Calculated properties

Within harmonic transition-state theory on RPBE//rev-vdW-DF2, the reaction Ru(C6H6)(chd)* + O* → Ru(cyclo[CH2CHCHCHCHCH])(C6H6)* + OH* on Ru(10-11) (chd: 1,3-cyclohexadiene) (remark: an adsorbate's ring lies on the surface, and has nearly left its metal) is found to have a log10 of the backward rate constant in s⁻¹ (300 °C, per site at unit coverages) of -22.3.